Q: What does HSE06-D3(BJ)//r2SCAN+rVV10 give for the reaction O-H* + MoO2Cl2 → O-MoO2Cl* + HCl at a full inhibitor layer of ethanethiol (bound by EtSH + OH* → C2H5S* + H2O; 4.5 per nm²) on amorphous Al2O3 with 7.2 OH per nm² (1.11 nm² cell) (remark: not checked against measurements; one patch of a glass that a learned potential made; the slab has a lower form)?
A: The reaction energy (from the separated reactants to the adsorbed products) is -0.49 eV.

Q: What does r²SCAN give for polar orthorhombic (Pca2_1) HfO2, Sn on 3.12% of cation sites, uncompensated O vacancies on 3.12% of O sites (stress-free, one quasi-random Hf31SnO62 cell, uniform polarization reversal with the polar and spacer layers swapping roles) (remark: the same calculation in r2SCAN+rVV10 missed its lab check; another path to the same state is lower; real films switch at far lower fields)?
A: The intrinsic coercive field from the path's steepest slope (forward) is 12.4 MV/cm and the intrinsic coercive field from the path's steepest slope (backward) is 13.4 MV/cm.

Task: estimate the r²SCAN result for an In atom (bonded to 4 O at 2.03 to 2.09 Å) in amorphous InGaZnO4 (defect-free, quenched sample 5) (remark: such values missed their lab check, which had only other elements; a learned potential made the glass).
Answer: quadrupole coupling C_Q of ¹¹⁵In 226 MHz and field-gradient asymmetry η 0.76

Q: What does RPBE give for P segregant at the coincidence interface between Mo(110) and β-Si3N4(0001) (one solute atom per 1.05 nm², matched at 15:2 surface cells, rotated by 19.5°, Si3N4 strained by 3.6% and 1.5%) (remark: the same calculation in r2SCAN missed its lab check; an idealized interface, with no sites tried inside the Si3N4; the fracture surfaces are metastable; includes a transfer of charge that parted faces wouldn't have)?
A: The Rice-Wang change in the work of separation per solute atom (negative if embrittling) (solute on the Si3N4 fracture surface) is 0.55 eV.

Q: What does PBE0-D3(BJ)//ωB97X-D3(BJ) give for dissociative electron ionisation of an isolated InF2(NH2) molecule into InF2⁺, neutral NH2 and 2 outgoing electrons (remark: not checked against measurements)?
A: The thermochemical threshold energy at 0 K is 11.79 eV.

Task: estimate the RPBE//rev-vdW-DF2 result for the reaction Ru(CH2CHCHCH2)(PhEt)(g) + 8/7 chd(g) → Ru(s) + PhEt(g) + 38/21 C6H6(g) + 15/7 H2(g) (PhEt: ethylbenzene, chd: 1,3-cyclohexadiene) (remark: this method missed its lab check, putting depositions too far uphill).
Answer: electronic reaction energy -1.77 eV, reaction free energy with each gas at 1 bar (200 °C) -3.91 eV, reaction free energy with each gas at 1 bar (300 °C) -4.27 eV and reaction free energy with each gas at 1 bar (400 °C) -4.64 eV

Task: estimate the TASK on r2SCAN geometries result for 3.0×10²¹ cm⁻³ Ge-doped SiC (polytype 4H, P63mc, C-site dopant fraction 6.25%) (periodic array of neutral dopants, site beside 4 Si (hexagonal), at the undoped r2SCAN lattice, site symmetry 3m, no spin-orbit coupling) (remark: not checked against measurements; another form is close in energy, and other methods may prefer it).
Answer: number of free carriers per dopant in the host's bands 0.00

Task: estimate the PBEsol result for the bcc Mo(110) / Pmmn Cu3Al(100) junction (listed from the bottom up, matched at 10:3 surface cells, strained by up to 1.1%, each crystal's close-packed rows turned from the last one's by 5°) (remark: the same calculation in r2SCAN missed its lab check; an idealized interface).
Answer: work of adhesion (between the lower Mo and the upper Cu3Al) 3.88 J/m²

Q: What does RPBE//rev-vdW-DF2 give for the reaction Ni(Cp)* → Ni* + (Cp)* on Al/Ni-terminated NiAl(110) precovered with 12.8 Al per nm² (0.94 nm² cell) (remark: the surface itself rearranges; the barrier may be too high, as the path starts above the reactants' lowest state; the saddle is mainly another motion than the bond's breaking)?
A: The reverse activation barrier from the separately adsorbed products is 1.40 eV.

Task: estimate the r2SCAN+rVV10 result for ruthenium atom replacing molybdenum next to a missing sulfur atom in a free-standing 2H-MoS2 monolayer (remark: not checked against measurements).
Answer: binding energy (positive if they attract) (between neutral defects) 1.63 eV

Task: estimate the r²SCAN result for a free-standing [111] nanowire (d = 0.64 nm) of rhodium silicide (RhSi) (P213, #198) (20 atoms per repeat, as Rh10Si10) (remark: not checked against measurements).
Answer: excess energy over the bulk crystal (0 K) 1.127 eV/atom and excess energy per nominal surface area (0 K) 2.23 J/m²

Q: What does transition-state theory on rev-vdW-DF2//r2SCAN+rVV10 give for the reaction O-H* + Hf(MeCp)2Me(OMe) → O-Hf(MeCp)2(OMe)* + CH4 (Hf(MeCp)2Me(OMe) = methoxo(methyl)bis(methylcyclopentadienyl)hafnium) at a full inhibitor layer of butylphosphonic acid (bound by BuPO3H2 + OH* → PC4H10O3* + H2O; 3.3 per nm²), less one molecule per cell, on OH-terminated amorphous HfO2 (6.7 OH nm⁻²) (1.19 nm² cell, gas at 10 Pa) (remark: not checked against measurements; a product has no bond to the surface, and might desorb; a surface atom is drawn up, over an unknown barrier; an unconfirmed saddle; one patch of a glass that a learned potential made; the separated products may be too high; with estimated vibrations)?
A: The log10 of the net rate per site in s⁻¹, ignoring competing reactions (150 °C) is -1.8, the log10 of the net rate per site in s⁻¹, ignoring competing reactions (250 °C) is -2.1 and the log10 of the net rate per site in s⁻¹, ignoring competing reactions (350 °C) is -2.3.